Computed values

According to r2SCAN, Ga at the Cd position in MgCdHg2Te4 [P-42m] (substituted fraction x = 1/4) has a substitution energy of 1.1 eV.
At the PBEsol level, As at the N position (site 1 of 3) in In2Al2N3P [Pm] (substituted fraction x = 1/12) shows a substitution energy of 0.2 eV.